DFT (r2SCAN) gives trigonal Co3Al2Si (P-3m1) a shear modulus of 120 GPa and a Young's modulus of 301 GPa.

DFT (r2SCAN) predicts that orthorhombic AcNiC2 (Pmc21) has a theoretical band gap of 0.00 eV.

hybrid DFT (HSE06) predicts that monoclinic germanium(IV) sulfate (Ge(SO4)2) (P21/c) has a theoretical band gap of 4.47 eV.

DFT (r2SCAN) predicts that rhombohedral SrHfP2 (R-3m) has an energy of formation of -1.40 eV/atom.

DFT (LDA) predicts that Ti3Si2 (P63mc) has a net moment of 0.00 μB/atom.

DFT (r2SCAN) predicts that a (001)-oriented monoclinic LiTi5O8 surface (C2/m) has an adsorption energy of whole H2 in r2SCAN of -0.09 eV.

r²SCAN+U gives triclinic MnTiV4O14 (P-1) a density of 2.76 g/cm³ and an energy above competing phases of 8 meV/atom.

HSE06+D3 predicts that triclinic BiCuF8 (P-1) has a net moment of 0.00 μB/atom.

the study of adsorption in HSE06+D4 (starting from r²SCAN+rVV10's structures) gives a (110)-oriented orthorhombic ZnNiBr4 surface (Cmcm) (slab: large) an adsorption energy of CO by HSE06+D4 of -0.10 eV.

DFT (r2SCAN) gives hexagonal Ca3ZnO4 (P63mc) an energy of formation of -2.75 eV/atom.

PBE0 predicts that orthorhombic BeSi4O9 (Ccc2) has a net moment of 0.00 μB/atom.

r²SCAN+rVV10 predicts that Li3AlVS4 (P21/m) has a bulk modulus of 54 GPa.

Measurements on MgAl2O4 (Fd-3m) find a shear modulus of 112 GPa (ceramic, 298 K, dense, grain size 10 um) and a Young's modulus of 260 GPa (spinel, typical, dense ceramic). r²SCAN+rVV10 gives MgAl2O4 spinel (Fd-3m) a shear modulus of 107 GPa and a Young's modulus of 272 GPa.

r²SCAN+rVV10 gives Ba5Ge2N6 (C2/m) a volume of 20.3 Å³/atom.

DD-r²SCANH with spin-orbit coupling gives monoclinic Na23In(CN2)12 (Cm) a theoretical band gap of 5.23 eV.

r²SCAN+rVV10 predicts that triclinic CuPt7Sn8Te8 (P1) has a net moment of 0.00 μB/atom.

vdW-DF3-opt2 predicts that Ga(OH)2F (C2) has an energy of formation of -1.69 eV/atom.

DFT (r2SCAN) predicts that rhombohedral Mg2Sn7Te10 (R-3m) has a density of 5.67 g/cm³, an energy above competing phases of 50 meV/atom, a cohesive energy of 2.95 eV/atom and a states at Fermi level of 0.41 per eV per atom.

DFT (r2SCAN) predicts that tetragonal Na2La2Ti2SiO10 (I4/mmm) has a bulk modulus of 138 GPa.

DFT (r2SCAN) predicts that monoclinic NaMo3B8 (C2/m) has a largest atomic moment of 0.40 μB, a magnetisation of 0.00 T, a size of the spin polarisation at Fermi level of 0.00 % and a lead of parallel spins over the best other order of -9.1 meV per magnetic atom.

DFT (r2SCAN) gives orthorhombic Mg7Pt23Au4 (Cmmm) a shear modulus of 69 GPa and a Young's modulus of 186 GPa.

hybrid DFT (HSE06) predicts that LiHg2AlO4 (Pc) has a theoretical least direct gap of 3.34 eV.

r²SCAN+U gives LiCo2O4 (Imma) a volume of 9.1 Å³/atom.

DFT (r2SCAN) gives tetragonal Ta4RePt2 (P4/nmm) a density of 18.41 g/cm³, an energy above competing phases of 34 meV/atom, a cohesive energy of 7.79 eV/atom and a states at Fermi level of 0.39 per eV per atom.